r²SCAN+rVV10//rev-vdW-DF2 run on AlCl adsorbed on Ir(111) (remark: the same calculation in rev-vdW-DF2 missed its lab check on binding energies) finished: harmonic ΔG_ads at 200 °C, 10 Pa = -3.00 eV, harmonic ΔG_ads at 300 °C, 10 Pa = -2.76 eV, harmonic ΔG_ads at 400 °C, 10 Pa = -2.53 eV
optB88-vdW//rev-vdW-DF2 run on CH₃NCH₂ adsorbate on the silicon-terminated (112) face of tetragonal-phase MoSi₂ (remark: the same calculation in rev-vdW-DF2 missed its lab check on binding energies) finished: harmonic ΔG_ads at 200 °C, 10 Pa = -0.29 eV, harmonic ΔG_ads at 300 °C, 10 Pa = -0.02 eV, harmonic ΔG_ads at 400 °C, 10 Pa = 0.25 eV
rev-vdW-DF2 run on cyclo-C(CH₂CH₃)CH₂CH₂CHCHCH_ads at the Ru(0001) surface (remark: this method missed its lab check on binding energies) finished: harmonic ΔG_ads at 200 °C, 10 Pa = -1.17 eV, harmonic ΔG_ads at 300 °C, 10 Pa = -0.87 eV, harmonic ΔG_ads at 400 °C, 10 Pa = -0.58 eV
RPBE//rev-vdW-DF2 run on BH2Cl adsorbed on Mo(321) (remark: the same calculation in rev-vdW-DF2 missed its lab check on binding energies; some starts fell apart, so it may be short-lived) finished: harmonic ΔG_ads at 200 °C, 10 Pa = -0.73 eV, harmonic ΔG_ads at 300 °C, 10 Pa = -0.47 eV, harmonic ΔG_ads at 400 °C, 10 Pa = -0.21 eV